First-principles data

## Na₃LaBi₂S₆ (No. 12)
DFT-r2SCAN results
m*_DOS (electrons): 1.9 m_0
effective density of states in the conduction band at room temperature: 6.5e+19 cm^-3
CB1–CB2 separation: 0.55 eV
mh*: 0.93 m_0
hole DOS effective mass: 2.1 m_0
300 K effective density of valence-band states NV: 7.7e+19 cm^-3

## BaAg4In4 (P42/nmc)
DFT-r2SCAN results
electron occupation of the 5p subshell per indium atom: 2.4
band center ε_5p − EF of occupied In states: -2.72 eV

## Sr₂CaAl₂Ge₂ (No. 71)
DFT-r2SCAN results
shear modulus of elasticity: 31.1 GPa
Young's modulus: 75.9 GPa
negative ratio of transverse to axial strain: 0.22
crystal density: 3.60 g/cc
bulk modulus B: 44.3 GPa
universal elastic anisotropy (AU): 0.36

## Sc₂CPo (No. 194)
DFT-r2SCAN results
NN Sc–C separation: 2.38 Å
NN Sc–Po separation: 3.06 Å

## Ca₂IrGa₂ (No. 12)
DFT-r2SCAN results
calculated Eg^SOC: 0.00 eV

## YAg₄Si₂ (No. 65)
DFT-r2SCAN results
volume: 18.1 Å³/atom

## Ba₄SrAu₄ (No. 12)
DFT-r2SCAN results
average QTAIM atomic volume of Ba: 38.6 Å^3
average QTAIM atomic volume of Sr: 21.6 Å^3
average QTAIM atomic volume of Au: 46.0 Å^3

## InSnSb (No. 186)
r²SCAN+rVV10 results
ρλ product along the least favorable axis: 19.0 ×10⁻¹⁶ Ω m²

## Ca2In4Sn3 (C2/m)
DFT-r2SCAN results
electron occupation of the 5p subshell per tin atom: 2.7
band center ε_5p − EF of occupied Sn states: -2.44 eV

## Mg2In6Ga (C2/m)
DFT-r2SCAN results
E_f: -0.02 eV per atom

## ZnSiO₃ (zinc metasilicate) (No. 72)
DFT-r2SCAN results
NN Si–O separation: 1.62 Å
NN Zn–O separation: 1.95 Å

## Nd₃FeGaSe₇ (No. 173)
DFT-r2SCAN results
remark: 4f levels left out
calculated E_gap: 0.75 eV

## Ca₄Al₂Sn₅ (No. 10)
DFT-r2SCAN results
electron occupation of the 3p subshell per aluminum atom: 2.6
band center ε_3p − EF of occupied Al states: -2.66 eV
electron occupation of the 5s subshell per tin atom: 1.5
band center ε_5s − EF of occupied Sn states: -7.25 eV
electron occupation of the 5p subshell per tin atom: 3.2
band center ε_5p − EF of occupied Sn states: -2.32 eV

## RbAlTiO₄ (No. 33)
r²SCAN shifted to the HSE06 gap results
long-wavelength limit of the optical refractive index n∞: 1.68
ε_inf: 2.83
refractive index at 589 nm: 1.71
birefringence in the long-wavelength limit: 0.008
birefringence at 589 nm: 0.009
Abbe number Vd: 39

## MnIn₄SnS₈ (No. 160)
DFT-r2SCAN results
NN In–S separation: 2.53 Å
NN Mn–S separation: 2.55 Å
NN Sn–S separation: 2.58 Å

## La₄In₃Ge (No. 25)
DFT-r2SCAN results
electronic density of states at the Fermi level N(EF): 0.51 per eV per atom